Crystal	Symmetry	System	Method	Remark	Zn 2p core-electron binding energy shift (ΔCEBE) relative to the pristine lattice [eV]
Ga1 In1 O4 Zn1	P2/m	silver substituting for gallium, Ga and Zn ordered in rows, charge -2, atom: Zn with 5 O at 1.98 to 2.06 Å, 3.1 Å from the defect	PBEsol ΔSCF on r2SCAN geometries	such values missed their lab check, which had only other elements	-0.95